According to r2SCAN+rVV10, originally adsorbate-free bixbyite Y2O3(111) following oxygen-to-bromine exchange (4.6 O removed per nm², 2 Br added per O removed) (A = 1.94 nm² per surface cell) (remark: a rebuilt layer, which a real surface needn't reach) has a Bader charge state (average net charge) of newly added Br attached to 3 Y of -0.72 e and an average Br–Y bond length of added Br bonded to 3 Y of 2.931 Å.

According to DD-PBE0, H interstitial in 1:2:1 (In:Ga:Zn) amorphous In-Ga-Zn oxide (number of atoms: 171, sample index: 3, Fermi level: CBM, reference: ½H2) (remark: a learned potential made the glass; the activation energy is too high, to judge by measurements) has a ΔEf(min) + ΔEm(long-range) for charge state +1 of 0.94 eV.

According to PBEsol ΔSCF on r2SCAN geometries, Ca on Hf's site next to S on O's site in monoclinic HfO2 (P21/c) (charge -2, on the O site with 3 Hf at 2.04 to 2.14 Å, atom: Hf with 6 O at 2.06 to 2.22 Å and 1 S at 2.40 Å, 2.4 Å from the defect) (remark: such values missed their lab check, which had only other elements; the frozen core may make Hf's shifts 10 to 20% too large) has a Hf 4f core-level shift relative to the perfect crystal of -0.67 eV.

According to hybrid DFT (HSE06), the Ga–N complex (Ga_In–N_O) in bixbyite In2O3 (Ia-3) (0 charge state, spin-1/2, at the In site with 6 O neighbors at an average distance of 2.19 Å, near-C1 symmetry) has an integrated spin density summed over all Ga sites of -0.01 electrons, an integrated spin density summed over all In sites of 0.00 electrons, an integrated spin density summed over all N sites of 0.84 electrons and an integrated spin density summed over all O sites of 0.17 electrons.

At the HISS level, a Si dangling bond (backed by three C) near the interface of SiO2 on 4H-SiC(11-20) (0.8 Å into the 4H-SiC from interface 2, total charge -1, reaction: Si-H → H in one of that atom's back bonds) (remark: one path at one site in one model; the same calculation in HSE06 missed its lab check) shows an energy of the transition state relative to the neutral passivated site alone and an electron at the conduction edge of 4H-SiC of 3.85 eV and an energy of the final state relative to the neutral passivated site alone and an electron at the conduction edge of 4H-SiC of 3.59 eV.

At the r2SCAN on HSE06 geometries level, the C–F complex (C_O–F_O) in monoclinic ZrO2 (charge 0, spin 1/2, on the O site with 4 Zr at a mean 2.21 Å and the O site with 3 Zr at a mean 2.09 Å, about C1 symmetry, nucleus: Zr with 6 O at 2.08 to 2.26 Å and 1 C at 2.27 Å, 2.27 Å from the atom with the most spin) (remark: this charge is never the stable one; the isotropic part lacks core polarization; in a test radical the isotropic part was over 25% off the all-electron value) shows a ⁹¹Zr anisotropic hyperfine coupling constant b (A∥ = a + 2b) of -7.56 MHz.

According to detailed balance with unit sticking on optB88-vdW//rev-vdW-DF2, the SiH2(CH3)2 adsorbate on W(110) (remark: the same calculation in rev-vdW-DF2 missed its lab check on binding energies) has a log10(k_des/s⁻¹) at 200 °C of -5.7, a log10(k_des/s⁻¹) at 300 °C of -1.8 and a log10(k_des/s⁻¹) at 400 °C of 0.9.

According to DD-PBE0, interstitial oxygen in low-density amorphous InGaZnO4 (5.53 g/cm³) (at a site where it rests at charge 0 as a peroxide ion, with O bonded to Zn at 2.00 Å, In at 2.16 Å, and O bonded to Zn at 2.06 Å, Zn at 2.11 Å, In at 2.28 Å, Fermi level at the conduction band minimum, against ½O2) (remark: a learned potential made the glass; not checked against measurements, and a related check on crystals missed; one site in one model; includes a lasting rearrangement of the glass) has a formation energy at charge -2 of -1.99 eV.

At the DFT (r2SCAN) level, N on O's site next to Y on Hf's site in HfSiO4 (I41/amd) (charge 0, Cs symmetry, local vibrational mode: the only one, mainly a stretch of Si-N, in a phonon gap) (remark: its lab check passed, but had no case like this) shows a harm. freq. of 851 cm⁻¹, a harmonic wavenumber after ¹⁴N → ¹⁵N isotopic substitution at the defect N atom of 830 cm⁻¹ and a harmonic LVM frequency ω with one ³⁰Si instead of ²⁸Si at a distance of 1.75 Å from the defect N atom of 845 cm⁻¹.

At the r2SCAN+rVV10 level, the band of the bend of NH bonded to two Si (one mode per cell) at the reacting site after the step N-H* + SiPh(OMe)3 → N-SiPh(OMe)2* + MeOH on β-Si3N4(0001) with 6.0 NH2 and 6.0 NH per nm² (1.5 nm² cell) (remark: not checked against measurements; the product may have lower forms) shows an absolute IR intensity A per cell (E-field perpendicular to the surface) of 99 km/mol.

At the ωB97M-V//ωB97X-D3(BJ) level, the gas-phase abstraction reaction of O atoms with Ti(CH3)Cl3 to give Ti(CH2)Cl3 and OH (remark: this method missed its lab check on transition metals' reaction enthalpies) shows an enthalpy of reaction at 298 K of -14.3 kJ/mol, a Gibbs free energy change for the reaction at 100 °C and 1 bar of -32.4 kJ/mol, a Gibbs free energy change for the reaction at 200 °C and 1 bar of -37.1 kJ/mol, a Gibbs free energy change for the reaction at 300 °C and 1 bar of -41.6 kJ/mol and a Gibbs free energy change for the reaction at 400 °C and 1 bar of -46.2 kJ/mol.

At the RPBE//rev-vdW-DF2 level, H2O* + Br* -> HBr* + OH* on Mo/Si-terminated tetragonal MoSi2 (110) (remark: not checked against measurements) shows a ΔE_rxn (species adsorbed separately) of 1.00 eV.

According to HSE06 on r2SCAN geometries (VASP), arsenic on a selenium site at an I2-type (0001) stacking fault in Cd1 Se1 (P63mc) (q = -1) (remark: not checked against measurements; uncertain by about 0.01 eV from the potential step across the fault) has a dopant segregation energy at the site closest to the fault plane, taken from the side of the polar fault with the lower dopant energy, negative values meaning segregation is favored of 0.014 eV and a minimum segregation energy over sites near the planar fault, for the side of the polar fault on which the defect has the lower energy, negative if bound to the fault of -0.004 eV.

According to DFT (r2SCAN), a Ga atom (bonded to 5 O; 2.77 Å from the defect) at interstitial H (charge +1; as a hydroxyl; nearest metals Ga at 2.5 Å, Ga at 2.6 Å, In at 2.8 Å, Ga at 2.8 Å and In at 2.9 Å) in amorphous In-Ga-O with In:Ga = 1:5 (remark: not checked against measurements; a learned potential made the glass; without the cell's charged background, about 0.2 eV higher per unit of positive charge; with the core hole its sign may differ) has a Ga 1s BE shift (initial state only) vs. mean Ga BE of the defect-free film of -0.35 eV and a Ga 1s binding energy shift without final-state effects, relative to the same atom in the absence of the defect of 0.08 eV.

At the optB88-vdW//rev-vdW-DF2 level, the reaction Ru(dmpd)2* → Ru(CH3C(CH2)CHC(CH2)CH2)(dmpd)* + H* on Ru(10-15) precovered with 5.9 O per nm² (1.69 nm² cell, dmpd: 2,4-dimethylpentadienyl) (remark: the same calculation in rev-vdW-DF2 missed its lab check on clean surfaces' barriers; the layer rearranges into a higher form than its reference, and a lower one may exist; the search may have missed a lower arrangement of the layer; it binds differently on the clean surface) shows a ΔΔE_TS (covered − clean, each vs. gas phase) of 1.61 eV.

According to hybrid DFT (HSE06), an O vacancy near an interface of the Al2O3/SiO2/Si(001) stack (lower Si(001) face, interface 4 with a-SiO2, site 2.6 Å into the SiO2, bonded to 2 Si) (remark: one site in one model; the defect moves or rebonds away from this site; this method missed its lab check) has an effective correlation energy U_eff at charge state +1 of -1.00 eV.

At the RPBE on rescaled r2SCAN geometries level, an unsupported 0.64-nm-thick nanosheet with (110) faces, made of Hf1 N1 (Fm-3m) (4-layer slab) (remark: functionals differ widely on its moments; another spin state competes) shows a density of states at the Fermi level of 0.380 states/(eV atom).

At the DFT-PBEsol level, randomly placed Sn atoms on Al sites in RuAl (Pm-3m) (6.1 per 100 lattice sites, or 12% of the Al sites) shows a shortest Sn–Sn distance of 3.04 Å, a shortest Sn–Al distance of 2.98 Å, a shortest Sn–Ru distance of 2.60 Å, a shortest Al–Al distance of 2.90 Å, a shortest Al–Ru distance of 2.53 Å and a shortest Ru–Ru distance of 2.92 Å.

According to RPBE, O diffusion along the coincidence-site-lattice interface between Cu(111) and Ru(0001) (commensurate 13:12 supercell, rotated 16.1°, with Ru strained -2.7%/-2.7%) (remark: the same calculation in r2SCAN missed its lab check; an idealized interface) has an activation energy for migration of interstitial O along [-101] of 0.91 eV and an activation energy for migration of interstitial O along [1-21] of 0.91 eV.

According to r2SCAN+rVV10, the band of the Hf-Cl stretch of Cl bonded to Hf (the higher in wavenumber of 2 such; one mode per cell) at the reacting site after the step O-HfCl3* + N2H4 → O-HfCl2(NHNH2)* + HCl (earlier: HfCl4 binds at O-H and loses Cl as HCl) on α-cristobalite SiO2(101) surface with 4.9 single silanol groups per nm² (A_cell = 1.6 nm²) (remark: not checked against measurements; the product may have lower forms; less sure, as it couples to atoms that were held) has an absolute IR intensity A per cell (E-field perpendicular to the surface) of 23 km/mol.

According to r2SCAN+rVV10, the reaction O-SnI3* + H2O → O-SnI2(OH)* + HI (co-reactant's ligand exchange; following O-H* + SnI4 → O-SnI3* + HI; the grafted Sn is bonded to two O of the surface; one surface proton has also moved) on wurtzite-phase ZnO(0001) ALD starting surface with 5.6 bridging hydroxyls (OH) per nm² (lateral cell area of 1.08 nm²) (remark: this method missed its lab check on barriers; other bonds change too; the barrier may be largely the molecule's release from another site; the polar slab has an unscreened field; the saddle may be that of another motion) has an activation energy from the adsorbed state of 2.86 eV, an ETS − E(separated reactants) of 1.49 eV and a backward barrier from the adsorbed products of 0.65 eV.

According to rev-vdW-DF2, an ordered monolayer of the alcohol C18H38O (R-OH → RO* + ½ H2, R = octadecyl) on bare NiAl(110) (remark: not checked against measurements; a small difference, which magnifies errors) has a differential reaction energy per molecule from 3.46 to 4.33 molecules/nm² (negative = favorable) of -2.8 eV.

At the DFT (r2SCAN) level, an O atom (bonded to 3 Ga; 2.91 Å from the defect) at an O vacancy (charge +2; the missing O was bonded to 3 Ga; nearest metals Ga at 2.2 Å, Ga at 2.3 Å, Ga at 2.4 Å, Ga at 2.9 Å and Ga at 3.3 Å) in amorphous Ga-Zn-O with Ga:Zn = 5:1 (remark: not checked against measurements; a learned potential made the glass; without the cell's charged background, about 0.2 eV higher per unit of positive charge; with the core hole its sign may differ) shows an O 1s BE shift (initial state only) vs. mean O BE of the defect-free film of 0.93 eV and an O 1s binding energy shift without final-state effects, relative to the same atom in the absence of the defect of 0.42 eV.

According to HISS, near-interface As_In in a HfO2/InAs(001) stack with an In-terminated InAs surface (3.5 Å into the InAs from interface 2, the lower cation-terminated (001) face of InAs against HfO2, at a site bonded to 4 As) (remark: one site in one model; one charge is only metastable; the same calculation in HSE06 missed its lab check) has a (+2/+1) charge transition level above the VBM of InAs of 0.70 eV, a (+2/0) charge transition level above the VBM of InAs of 0.65 eV and a (+1/0) charge transition level above the VBM of InAs of 0.59 eV.